First-principles data

At the rev-vdW-DF2 level, subsurface oxygen occupying an interstitial position in Ru(101̄0) (O coverage 4.3 atoms/nm² (3 per cell), most weakly bound atom at its most stable site 2.15–4.3 Å below the surface, the rest staying adsorbed) shows a height of O above the clean surface's top atoms of -2.99 Å, a distance from O to the nearest Ru of 1.89 Å, a distance from O to the nearest other O of the layer of 5.85 Å and a Bader charge of O of -0.92 e.
At the rev-vdW-DF2 level, the transition-state structure for O diffusing into Mo₃Si(110) (Si termination) (O overlayer of 10.3 nm⁻² (7/cell), least-bound adatom between its lowest-energy sites at depth ≤ 2.15 Å and at 2.15–4.3 Å, the rest remaining on the surface) shows a height of O above the clean surface's top atoms of -2.38 Å, a distance from O to the nearest Si of 1.70 Å, a distance from O to the nearest Mo of 2.03 Å, a distance from O to the nearest other O of the layer of 2.87 Å and a Bader charge of O of -1.43 e.